Computed values

LaCoB₅O₁₀ (space group P2₁/c) | r²SCAN+U | slope of E_g versus pressure -3.7 meV/GPa | calculated bandgap volume deformation potential α_V 0.58 eV | calculated volume deformation potential of the minimum direct band gap 0.50 eV | relative change in magnetic moment per unit volumetric strain, (dM/M)/(dV/V) -0.01 | bulk modulus B 157 GPa
Sr2B2O5 (space group P-1) | r2SCAN | mean atoms-in-molecules (AIM) basin volume for Sr 17.7 Å3 | mean atoms-in-molecules (AIM) basin volume for B 1.7 Å3 | mean atoms-in-molecules (AIM) basin volume for O 17.5 Å3
Sc₃AgC (space group Pm-3m) | r2SCAN | scandium electric field gradient (V_zz) -11.0 ×10²¹ V/m² | EFG asymmetry (Sc) 0.00 | Sc quadrupolar coupling constant C_Q (absolute value) 58.3 MHz | highest nuclear quadrupole resonance frequency of scandium 12.5 MHz | silver electric field gradient (V_zz) 0.00 ×10²¹ V/m² | carbon electric field gradient (V_zz) 0.00 ×10²¹ V/m²
Li2Y2PaSe6 (space group C2/m) | HSE06 | calculated band gap E_g 1.79 eV
PtAg2Au6 (space group C2/m) | r2SCAN | intensity reflection coefficient at 450 nm 52 % | intensity reflection coefficient at 550 nm 58 % | intensity reflection coefficient at 633 nm 64 % | intensity reflection coefficient at 650 nm 65 %
Zr₂Fe₂In (space group Cmmm) | r2SCAN | plasma energy 3.28 eV | rms electron group velocity at E_F 3.66 ×10⁵ m/s | interconnect figure of merit ρλ 18.2 ×10⁻¹⁶ Ω m² | minimum plasma frequency 1.84 eV | maximum plasma frequency 4.14 eV | ρλ along the most favorable axis 11.8 ×10⁻¹⁶ Ω m²
C₁₀H₇N₃O (space group P-1) | r²SCAN+rVV10 | energy separation between the two highest valence bands 0.08 eV
CeCuS₂ (space group P2₁/c) | r2SCAN | centre of gravity of the occupied S 3p states with respect to the top of the valence band -3.91 eV
Y₃Ni₂Al₇ (space group R-3m) | r2SCAN | plasma energy 4.14 eV | rms electron group velocity at E_F 5.18 ×10⁵ m/s | interconnect figure of merit ρλ 15.5 ×10⁻¹⁶ Ω m² | minimum plasma frequency 3.29 eV | maximum plasma frequency 4.50 eV | ρλ along the most favorable axis 13.0 ×10⁻¹⁶ Ω m²
C₁₈H₁₄Cl₂N₂Pt (space group C2/c) | r²SCAN+rVV10 | atomization energy per atom with SOC 5.19 eV atom⁻¹
K3Yb(SO4)3 (space group Cc) | r2SCAN | energy separation to the next valence band of the same spin 0.00 eV | energy spacing ΔE between the α- and β-spin valence-band tops 0.08 eV
triclinic CaSi₂O₅ | r²SCAN shifted to the HSE06 gap | long-wavelength refractive index 1.71 | optical dielectric constant 2.93 | n(589 nm) 1.72 | Δn(λ → ∞) 0.034 | birefringence at a wavelength of 589 nm 0.035 | Abbe's number 78
Li₃TbDy₂S₆ (space group C2/m) | r2SCAN | V/N 20.4 A^3/atom
CsLiAmO₃ (space group Cmcm) | r2SCAN | degree of transport spin polarisation 100 %
K₂Th(AsO₄)₂ (space group P2₁/c) | r2SCAN | slope of E_g versus pressure 55.4 meV/GPa | calculated bandgap volume deformation potential α_V -2.65 eV | calculated volume deformation potential of the minimum direct band gap -2.26 eV | bulk modulus B 47.9 GPa
RbGaAl₂Cl₈ (space group R-3) | r²SCAN+rVV10 | calculated band gap E_g 4.78 eV